formula  case  method  remark  ¹⁴N nuclear quadrupole coupling constant [MHz]  quadrupole asymmetry parameter
2H-AlN  Zr_Al-Vac_N associate, charge -1, spin 1/2, about Cs symmetry, nucleus: N with 4 Al at 1.87 to 1.95 Å, 3.52 Å from the atom with the most spin, mean of 2 alike  DFT-HSE06  the sign means little, as η is near 1  0.25  0.92